First-principles data

r2SCAN+rVV10 run on La2BiN (space group P4/nmm, No. 129) finished: heat of formation = -1.5 eV atom⁻¹
DFT (PBEsol) run on NiPdZn2 (space group I4/mmm) finished: heat of formation = -0.4 eV atom⁻¹